With r2SCAN with spin–orbit coupling, we obtain for V6GaGe [Pm-3] a MAE/V of 0.015 MJ/m³ and a magneto-crystalline anisotropy energy E_MCA of 0.0017 meV per magnetic atom.